Cr5S8 (C2/m) was studied in r2SCAN, where its shear modulus G equals 31 GPa and its modulus of elasticity equals 78 GPa.